crystal	symmetry	system	theory	remark	result
sapphire (Al₂O₃)	-	(C_O + Ca_Al) complex, most favourable atomic arrangement for each defect charge	r2SCAN	the pair may not be bound; not checked against measurements	relaxation volume ΔV_rel of the -2 charge state, Fermi energy at the valence band edge 20.4 Å^3; V_rel (q = -2, EF = CBM) 4.5 Å^3
4H-SiC	-	pair made of a C-on-Si antisite and a vanadium dopant on a Si site, most favourable atomic arrangement for each defect charge	HSE06	not checked against measurements	relaxation volume of the defect with charge 0 -6.7 Å^3; slope of the defect formation energy versus biaxial strain in the (001) plane (tensile positive) for charge state 0 140 meV/%; lowest slope of formation energy vs. tensile strain among defect orientations, uniaxial stress along [100], charge 0 23 meV/%; strain derivative of the defect formation energy for uniaxial stress along [100] (tensile strain positive), charge state 0, maximum over defect orientations 73 meV/%
wurtzite GaN	P6₃mc, no. 186	(Zn_Ga + Zn_Ga) complex, most favourable atomic arrangement for each defect charge	HSE06	not checked against measurements	relaxation volume ΔV_rel of the -1 charge state, Fermi energy at the valence band edge 3.8 Å^3; V_rel (q = -1, EF = CBM) -2.3 Å^3; rate of change of the formation energy with equibiaxial tensile strain in (001), charge -1, Fermi level at the top of the valence band -15 meV/%; dE_f/dε for uniaxial stress ∥ [100] (ε > 0 in tension, q = -1, EF = E_VBM, min. over orientations) -26 meV/%; upper limit over orientations of the formation energy vs. tensile strain slope, uniaxial stress along [100], charge -1, Fermi energy at the valence band edge 36 meV/%
ordered Hf₀.₅Zr₀.₅O₂	Pc, no. 7	(Al_Zr + W_Hf) complex, ordered alloy, lowest-energy configuration for each charge state	DD-r2SCAN	not checked against measurements	relaxation volume ΔV_rel of the -1 charge state, Fermi energy at the valence band edge -4.8 Å^3; V_rel (q = -1, EF = CBM) -7.0 Å^3